First-principles data

Compound	Symmetry	Functional	Formation energy [eV per atom]
YTa3N6	Ia-3	DFT-r2SCAN	-1.39